[Stillinger-Weber (force field)] CdHgZn2Se4 (space group Cm), +2% uniaxial strain along [100] (remark: without LO-TO splitting): highest optical phonon frequency at Γ = 312 cm-1
[SevenNet-0 (machine-learned potential)] AlB2-type ScB2 (space group P6/mmm), +1.5% uniaxial strain along [0001] (remark: without LO-TO splitting): highest optical phonon frequency at Γ = 590 cm-1